1. diamond cubic Si in Fd-3m, Pt at a substitutional site neighboring B at a substitutional site, charge -1, atom: Si with 1 B at 2.01 Å and 3 Si at 2.35 to 2.38 Å, 2.0 Å from the defect: PBEsol ΔSCF on r²SCAN geometries (remark: such values missed their lab check; one k-point can split like atoms by about 0.3 eV; the frozen core may make Si's shifts 10 to 20% too large) core-level Si 2p binding-energy shift (relative to the perfect crystal) -0.51 eV
2. Si3N4 on Si(111), Si atom (bonded to 1 H at 1.48 Å and 3 N at 1.70 to 1.74 Å; 5.1 Å into the amorphous Si3N4 from the interface) in a stack: HSE06 ΔSCF (remark: atoms' shifts narrowly missed their lab check; one small model of the interface; the frozen core made Si's shifts 12% too large in test molecules; includes this model's interface dipole) core-level Si 2p binding-energy shift (relative to the mean line inside the Si) 1.97 eV